Simulation summary

reaction Ru(C2H5)Cp(CO)2* → Ru(cyclo[CCHCHCHCH])(C2H5)(CO)2* + H* on Ru(0001) precovered with 7.5 NH per nm², A = 1.59 nm² | RPBE//rev-vdW-DF2 (remark: the layer has a lower arrangement that the search missed; the reactant is unbound in this method, so this means little) | ETS − EIS, with the adsorbed reactant as initial state: 0.96 eV
surface reaction Si3H8* → SiH3SiHSiH3* + H* on silicon-terminated CoSi2(111) precovered with 3.6 CO/nm², A = 1.12 nm² | RPBE//rev-vdW-DF2 (remark: the reactant is unbound in this method, so this means little) | ETS − EIS, with the adsorbed reactant as initial state: 0.76 eV
reaction iPr-amd* → CH3CH(CH3)NC(CH3)NC(CH3)CH3* + H* on Al/Cu-terminated θ-CuAl2(101), iPr-amd: N,N'-diisopropylacetamidinate | RPBE//rev-vdW-DF2 (remark: the barrier may be too low, as DFT didn't follow the whole path) | ETS − EIS, with the adsorbed reactant as initial state: 1.51 eV
the reaction SiICH3* → CH3* + SiI* on Si/Ti-terminated Ti5Si3(0001) | rev-vdW-DF2 (remark: this method missed its lab check; the program warned about an electronic state; the saddle has no imaginary mode on a rigid slab) | ETS − EIS, with the adsorbed reactant as initial state: 1.23 eV
bond-breaking step N2O* → NO* + nitrogen adatom on molybdenum (110) with a preadsorbed C6H6 density of 1.7 nm⁻², A = 1.75 nm² | optB88-vdW//rev-vdW-DF2 (remark: the same calculation in rev-vdW-DF2 missed its lab check on clean surfaces' barriers; an adsorbed state may be short-lived; it may split as it lands; the barrier may be too high, as the path starts above the reactants' lowest state; the layer rearranges into a higher form than its reference, and a lower one may exist; a lower path, on which other bonds change too, may exist) | ETS − EIS, with the adsorbed reactant as initial state: 0.77 eV
Ni(C2H5)Cl* → Ni(C2H4)Cl* + H* on the Al-terminated NiAl(100) surface | RPBE//rev-vdW-DF2 (remark: the barrier may be too low, as DFT didn't follow the whole path) | ETS − EIS, with the adsorbed reactant as initial state: 0.41 eV
reaction Al(CH3)3* → Al(CH3)2* + CH3* on Al-terminated RuAl(100) precovered with 1.2 (EtCp) per nm², A = 1.61 nm² | optB88-vdW//rev-vdW-DF2 (remark: the same calculation in rev-vdW-DF2 missed its lab check on clean surfaces' barriers; the barrier may be too high, as the path starts above the reactants' lowest state; the saddle has no imaginary mode on a rigid slab; the layer rearranges into a higher form than its reference, and a lower one may exist; the search may have missed a lower arrangement of the layer) | ETS − EIS, with the adsorbed reactant as initial state: 0.46 eV | transition-state energy referenced to the vapour-phase reactant: -1.03 eV
the reaction N2H4* → 2 NH2* on Ir(211) precovered with 1.6 hfac per nm², 1.82 nm² cell, hfac: hexafluoroacetylacetonate | r²SCAN+rVV10//rev-vdW-DF2 (remark: the same calculation in rev-vdW-DF2 missed its lab check on clean surfaces' barriers) | ETS − EIS, with the adsorbed reactant as initial state: 0.37 eV | transition-state energy relative to the separately adsorbed products: 2.36 eV